crystal; symmetry; method; rigidity modulus [GPa]; modulus of elasticity [GPa]
BiKTe2; R-3m, No. 166; r²SCAN; 17; 42
W3ZrO8; P63mc, No. 186; r²SCAN; 78; 204